{"compound": "BiIn7Sb2Te6", "space_group": "P1", "method": "HSE06, with r2SCAN's spin-orbit correction", "calculated band gap in the photodiode [eV]": 0.79}
{"compound": "BaSr2UO6", "space_group": "Pc", "method": "HSE06, with r2SCAN's spin-orbit correction", "calculated band gap in the photodiode [eV]": 3.91}
{"compound": "Ca2AsI", "space_group": "R-3m", "method": "HSE06, with r2SCAN's spin-orbit correction", "calculated band gap in the photodiode [eV]": 2.09}
{"compound": "HfMo2O8", "space_group": "Pmn2_1", "system": "wavelength: 213, thickness: 1000, diameter: 30, bias: 2, gap: HSE06, bands: semilocal", "method": "HSE06, with r2SCAN's spin-orbit correction", "calculated band gap in the photodiode [eV]": 4.77}